According to HSE06 ΔSCF on r2SCAN+rVV10 geometries, a surface Si atom (bonded to 3 Si, and to O of the adsorbate; 0.1 Å above the adsorbate-free surface's top heavy atom) beside reacted hexafluoroacetylacetone (enol) (turned into C5H3F6O2 (with H from the slab, on Si)) on Si(110), with one H on each top Si atom (coverage 0.80 per nm²) (remark: its lab check passed, but had no case like this; other products may be lower) has a Si 2p3/2 core-level binding energy (CLBE, from the surface's pre-adsorption vacuum level, aligned to one measured peak) of 105.01 eV and a Si 2p3/2 binding energy shift relative to the substrate peak of 1.05 eV.
At the PBEsol ΔSCF on r2SCAN+rVV10 geometries level, a surface Si atom (bonded to 3 N, and to C of the adsorbate; 0.2 Å below the adsorbate-free surface's top heavy atom) beside reacted Ta(NMe2)5 (split into C8H23N4Ta (on N and Si), H (on N) and C2H6N (on Si)) on bare β-Si3N4(0001) (coverage 0.67 per nm²) (remark: its lab check passed, but had no case like this; the surface is metastable, as it has a lower form; other products may be lower) shows a Si 2p3/2 core-level binding energy (CLBE, from the surface's pre-adsorption vacuum level, aligned to one measured peak) of 106.20 eV and a Si 2p3/2 binding energy shift relative to the substrate peak of -0.53 eV.